* CsIrS2 (space group P63/mmc), neutral S vacancy, 32-atom cell, from the pure elements: r²SCAN+D3(BJ) formation energy E_f 3.5 eV
* (010) intermetallic VMo₂ surface (space group Cmcm), slab thickness = 19.5 Å: LDA E_vac − E_F 4.8 eV